AM05 run on Ba2PbSnO6 (I4/m), at 6 GPa finished: volume = 14.5 Å³/atom